Relaxed structures from a DFT study of the aqueous cleavage of the Si-H bond of Si-H on the dimer of a nine-atom cage cut from Si(100) and capped with H (a cluster model of silicon) by F⁻; 3 further explicit waters

They can include metastable forms and fragments. Learned potentials proposed many of the starting structures.

The reactants' complex (1 F, 20 H, 3 O and 9 Si atoms, charge -1, singlet), relaxed in B3LYP-D4 in a continuum of water:
33
pbc="F F F"
Si 3.631 -0.832 -0.831
Si 2.557 0.578 -2.379
Si 2.004 2.609 -1.338
Si 0.476 1.878 0.296
Si 1.832 0.999 2.006
Si 2.349 -1.115 1.122
Si 0.191 -1.851 0.557
Si -0.596 -0.006 -0.671
H -2.076 0.109 -0.728
Si 0.397 -0.243 -2.792
F -3.991 -0.707 1.666
O -3.513 -2.777 0.185
O -2.081 0.508 2.921
O -4.785 1.144 0.031
H 4.957 -0.256 -0.472
H 3.875 -2.16 -1.462
H 3.39 0.736 -3.604
H 1.366 3.523 -2.327
H 3.172 3.31 -0.739
H -0.465 2.936 0.752
H 3.032 1.846 2.248
H 1.097 0.851 3.293
H 3.059 -2.009 2.079
H 0.178 -3.104 -0.244
H -0.593 -2.076 1.802
H -0.279 0.603 -3.816
H 0.376 -1.654 -3.266
H -3.173 -2.433 -0.654
H -3.679 -1.966 0.745
H -1.392 -0.148 3.097
H -2.797 0.008 2.438
H -4.477 0.43 0.657
H -4.039 1.272 -0.573

The products' complex (1 F, 20 H, 3 O and 9 Si atoms, charge -1, singlet), relaxed in B3LYP-D4 in a continuum of water:
33
pbc="F F F"
Si 0.701 -3.401 -1.026
Si -0.561 -1.988 -2.411
Si -2.615 -1.559 -1.366
Si -1.896 -0.294 0.475
Si -1.055 -1.892 1.984
Si 1.048 -2.375 1.058
Si 1.955 -0.225 0.718
Si 0.056 1.006 0.022
H -2.725 2.417 -1.486
Si 0.321 0.189 -2.328
F -0.134 1.645 1.716
O 0.066 2.656 -0.444
O 2.096 4.212 0.716
O 1.686 2.926 3.217
H 0.017 -4.714 -0.841
H 2.019 -3.688 -1.663
H -0.705 -2.605 -3.764
H -3.493 -0.776 -2.283
H -3.375 -2.777 -0.962
H -3.003 0.487 1.104
H -0.885 -1.309 3.346
H -1.911 -3.106 2.128
H 1.891 -3.252 1.923
H 2.583 0.228 1.996
H 3.048 -0.29 -0.295
H 1.709 0.182 -2.898
H -0.478 0.963 -3.341
H 2.08 3.856 1.629
H 1.383 3.704 0.269
H 2.394 2.292 3.407
H -3.334 2.288 -1.922
H 0.102 2.799 -1.4
H 1.013 2.403 2.723

An intermediate (1 F, 20 H, 3 O and 9 Si atoms, charge -1, singlet), relaxed in B3LYP-D4 in a continuum of water:
33
pbc="F F F"
Si -3.178 -1.507 1.5
Si -1.022 -2.432 1.399
Si -0.296 -2.374 -0.829
Si -0.107 -0.059 -1.18
Si -2.328 0.644 -1.511
Si -3.157 0.697 0.684
Si -1.496 1.92 1.823
Si 0.465 1.118 0.803
H 1.848 1.516 1.198
Si 0.531 -0.887 2.248
F 0.488 2.685 -0.323
O 2.567 2.809 -1.935
O 3.561 -1.715 -2.057
O 3.987 0.725 -0.836
H -3.659 -1.504 2.913
H -4.15 -2.327 0.719
H -1.037 -3.813 1.968
H 1.027 -3.062 -0.937
H -1.203 -3.023 -1.818
H 0.735 0.279 -2.363
H -2.388 2.006 -2.117
H -3.112 -0.268 -2.393
H -4.521 1.294 0.79
H -1.564 1.63 3.285
H -1.764 3.38 1.661
H 1.851 -1.605 2.18
H 0.297 -0.691 3.717
H 1.754 2.796 -1.365
H 2.255 2.567 -2.82
H 2.795 -2.137 -1.639
H 3.654 -0.846 -1.597
H 3.483 1.469 -1.252
H 3.684 0.716 0.085
